Calculated properties

- reaction Al(C₂H₅)₃I* + Cu* → Al(C₂H₅)₂I* + Cu(C₂H₅)* on Al-terminated θ-CuAl₂(001): rev-vdW-DF2 (remark: this method puts whole depositions too far uphill; the surface itself rearranges) reaction energy E_rxn, non-interacting separate adsorbates -0.34 eV